First-principles data

Task: estimate the r²SCAN result for Ca2CoRh4B4 (Fmmm, No. 69).
Answer: ΔEf -0.60 eV/atom